Calculated properties

Q: What does harmonic transition-state theory on rev-vdW-DF2 give for CHCCHCCH(a) → CHCCHCC(a) + H(a) on the Ru(0001) facet (remark: this method missed its lab check on barriers)?
A: The 200 °C forward rate constant, log10(k/s⁻¹) is 5.3, the 300 °C forward rate constant, log10(k/s⁻¹) is 6.7, the 400 °C forward rate constant, log10(k/s⁻¹) is 7.7 and the log10 kb (s⁻¹ per site, unit coverages) at 300 °C is 6.5.

Q: What does harmonic transition-state theory on rev-vdW-DF2 give for the surface reaction SiH4_ads → SiH3_ads + H_ads on Mo(110) with 3.6 × 10¹⁴ cm⁻² of preadsorbed Br (slab cell with a surface area of 1.12 nm²) (remark: this method missed its lab check on clean surfaces' barriers; an adsorbed state may be short-lived; it may split as it lands)?
A: The 200 °C forward rate constant, log10(k/s⁻¹) is 12.4, the 300 °C forward rate constant, log10(k/s⁻¹) is 12.5 and the 400 °C forward rate constant, log10(k/s⁻¹) is 12.5.

Task: estimate the harmonic transition-state theory on optB88-vdW//rev-vdW-DF2 result for the reaction Rh(CH3)Cl2* + H* → RhCl2* + CH4* on Rh(111) (remark: the same calculation in rev-vdW-DF2 missed its lab check on barriers).
Answer: log10(kf/s⁻¹) at 200 °C, per site at unit coverages 6.8, log10(kf/s⁻¹) at 300 °C, per site at unit coverages 7.8, log10(kf/s⁻¹) at 400 °C, per site at unit coverages 8.6 and log10 kb (s⁻¹ per site, unit coverages) at 300 °C 4.1